Computed values

## cubic Sr3PbTe4 in Pm-3m, #221
r2SCAN+rVV10 results
net magnetic moment μ: 0.00 μ_B/atom

## trigonal Y4Si12O5 in P-3m1, #164
r²SCAN results
net magnetic moment μ: 0.00 μ_B/atom

## rhombohedral NaY4BiTe4 in R-3m, #166
r²SCAN results
net magnetic moment μ: 0.00 μ_B/atom

## trigonal CuBe2CrO4 in P-3m1, #164
r2SCAN+U results
net magnetic moment μ: 0.00 μ_B/atom

## CaCN2 in R-3m
r2SCAN+rVV10 results
net magnetic moment μ: 0.00 μ_B/atom

## hexagonal BiInS2 in P6_3/mcm, #193
r2SCAN+rVV10 results
net magnetic moment μ: 0.00 μ_B/atom

## tetragonal TiSiSe in P4/nmm, #129
r2SCAN+rVV10 results
net magnetic moment μ: 0.00 μ_B/atom

## monoclinic B3ON2H in Cm, #8
r2SCAN+rVV10 results
net magnetic moment μ: 0.00 μ_B/atom

## orthorhombic NbTcS4 in Pmma, #51
HSE06+D3 results
net magnetic moment μ: 0.00 μ_B/atom

## cubic Ti4Nb3Al in Im-3m, #229
r²SCAN results
net magnetic moment μ: 0.00 μ_B/atom

## MnAlSi in I4mm
r2SCAN+rVV10 results
net magnetic moment μ: 0.00 μ_B/atom

## orthorhombic LiNiSbO4 in Pmc2_1, #26
r2SCAN+U results
net magnetic moment μ: 0.00 μ_B/atom